DFT results

With LAK on r2SCAN geometries, we obtain for an In atom (neighbours O at 2.13, 2.13, 2.21, 2.21 and 2.26 Å; nearest metal Zn at 3.11 Å; 4.39 Å from the defect) at an O vacancy holding two H (charge +1; as H2; the missing O was bonded to 2 In and 1 Ga; nearest metals In at 2.1 Å, Ga at 2.3 Å, In at 3.0 Å, Ga at 3.7 Å and Ga at 3.8 Å) in am-InGaZnO4 (remark: not checked against measurements; a learned potential made the glass; it may ionize in a larger cell; the isotropic part lacks core polarization; this form is never the stable one in HSE06) an A_iso(¹¹⁵In) of 84.0 MHz, a ¹¹⁵In hyperfine interaction along the principal axis of weakest coupling of 84.0 MHz, a principal value of A(¹¹⁵In) with the second-largest magnitude of 84.0 MHz and a ¹¹⁵In hyperfine coupling tensor principal component (largest in magnitude) of 85.0 MHz.